With rev-vdW-DF2, we obtain for epsilon-gallium monotelluride an arithmetic mean of the Voigt and Reuss shear moduli of 15.41 GPa, a VRH Young's modulus of 38.29 GPa, a C11 of 67.88 GPa, a C12 of 20.16 GPa and a C13 of 9.99 GPa.
Calculations on tetragonal PdPt2Ni3Si6 (space group P4mm) with optB88-vdW yield a computed band gap of 0.00 eV.
Calculations on rhombohedral Li2MgMnPd4 (space group R-3m) with PET-OMat-S (machine-learned potential) yield an arithmetic mean of the Voigt and Reuss shear moduli of 34.56 GPa, a VRH Young's modulus of 92.19 GPa, a C11 of 152.6 GPa, a C12 of 69.22 GPa, a C13 of 56.07 GPa and a C33 of 163.6 GPa.
With PBE+D3(BJ), we obtain for tetragonal silicon(IV) sulfide (space group P4_2/nmc) a crystallographic density D_x of 2.493 g cm⁻³, an average nearest-neighbor distance of 2.157 Å, a unit cell dimension a of 3.355 Å, a c-axis lattice parameter of 10.92 Å and a shortest interatomic distance involving Si of 2.157 Å. Measurements on SiS2 (Ibam) find a density of 2020 kg/m³ (298 K).
Calculations on AlB6N7 (space group Fmm2) (at 4 GPa) with r²SCAN+D3(BJ) yield a volume of 8.7 Å³ per atom.
With PET-OMat-S (machine-learned potential), we obtain for CoNi3Si8 (space group Pmmm) (-1.5% biaxial strain in the (001) plane) a volume of 12.9 Å³ per atom.
With rigid-ion Morse (force field), we obtain for rhombohedral Zn2GeSnO6 (space group R3) a minimum optical phonon frequency ω_min at the Γ point (imaginary modes negative) of 139.2 1/cm.
Calculations on tetragonal NaCsSe (space group P4/nmm) with mBJ yield a computed direct gap E_g,dir of 3.397 eV.
Calculations on tetragonal Pt3Ni3Sn2 (space group P-4m2) (uniaxially strained by -1.6% along [110]) with PET-MAD-S 1.6 (machine-learned potential) yield a ΔE vs. the undeformed cell of 2.589 meV atom⁻¹ and a σ (uniaxial, tension positive) of -3.654 GPa.
With rev-vdW-DF2, we obtain for BN (space group Fmm2) (-2% uniaxial strain along [010]) a largest N–ligand distance in the first coordination shell of 1.450 Å and a strain averaged over the two transverse directions of -0.003 %.
With GW (G0W0@PBE), we obtain for orthorhombic GeSi3O8 (space group Immm) (biaxial ε_∥ = +3%, (010) plane) a computed direct gap E_g,dir of 5.462 eV.
Calculations on 4H-germanium (biaxial ε_∥ = +3%, (10-10) plane) with DFT (LDA) yield a minimum optical phonon frequency ω_min at the Γ point (imaginary modes negative) of 50.40 1/cm.
Calculations on In3GaTe4 (space group Cmmm) with PET-MAD-S 1.6 (machine-learned potential) yield an arithmetic mean of the Voigt and Reuss shear moduli of 17.90 GPa, a VRH Young's modulus of 46.43 GPa, a Poisson's ratio (Voigt–Reuss–Hill average) of 0.297, a polycrystalline longitudinal sound velocity of 3.067 km/s, an aggregate shear-wave velocity V_S of 1.649 km/s and a Debye temperature derived from elastic moduli of 178.1 K.
Calculations on TaCrC2 (space group R-3m) with SCAN (remark: doubtful: it includes the strain energy of another functional's geometry) yield an E_form of -0.32 eV per atom.
With DFT-PBE, we obtain for PtNiGeSi (space group P4mm) a minimum optical phonon frequency ω_min at the Γ point (imaginary modes negative) of 79.04 1/cm.
With PET-OMat-S (machine-learned potential), we obtain for hexagonal MoSiC2 (space group P6_3mc) a C44 of 58.25 GPa.
With PBE+D3(BJ), we obtain for hexagonal InGaSe2 (space group P6_3mc) (biaxial ε_∥ = -1.5%, (0001) plane) a ΔE vs. the undeformed cell of 3.869 meV atom⁻¹ and a ⟨σ_∥⟩ (tension positive) of -1.466 GPa.
With rev-vdW-DF2, we obtain for hexagonal germanium(II) selenide (space group P6_3/mmc) an E_form of -0.18 eV per atom. When GeSe (Pnma) is measured, the formation enthalpy is -50.3 kJ/mol (298.15 K, fluorine combustion calorimetry).
Calculations on trigonal YInGa2O6 (space group P-3m1) (biaxial ε_∥ = -1.5%, (0001) plane) with DFT (LDA) yield an electron band mass of 0.29 m_e.
Calculations on trigonal ZrTi2N3 (space group P-3m1) (at p = 2.5 GPa) with DFT (LDA) yield a DOS within ~0.2 eV of E_F of 0.341 states/eV per atom.
Calculations on trigonal CsNiSiO4 (space group P31c) with PBE+U yield a total magnetic moment per atom of 0.00 μB per atom.
Calculations on aluminium nitride with PBE0 yield a computed direct gap E_g,dir of 6.284 eV. As measured, AlN (P63mc) has a band gap of 6.2 eV (wurtzite, 300 K, direct).
Calculations on monoclinic Pb2STe (space group Pm) with DFT-PBE yield a crystallographic density D_x of 7.180 g cm⁻³, an average nearest-neighbor distance of 2.912 Å, a unit cell dimension a of 4.617 Å, a b lattice parameter of 4.432 Å, a c-axis lattice parameter of 6.492 Å and a lattice angle β of the conventional cell of 91.65 degrees.
Calculations on PbRu2TiO6 (space group R3) with CHGNet 0.3.0 (machine-learned potential) yield a volume of 12.1 Å³ per atom.